DFT results

At the r2SCAN+rVV10 level, a surface N atom (bonded to 3 Ta, and to Si of the adsorbate; 0.8 Å above the adsorbate-free surface's top heavy atom) beside reacted SiH3(NiPr2) (split into C6H16NSi (on N and Ta) and H (on Ta)) on bare cubic TaN(100), distorted (coverage 0.65 per nm²) (remark: the thin slab distorts; the surface is metastable, as it has a lower form; other products may be lower) shows a N-Ta bond length (min) of 1.89 Å, a longest N–Ta bond of 2.49 Å and a N(surface)-Si(adsorbate) bond distance of 1.72 Å.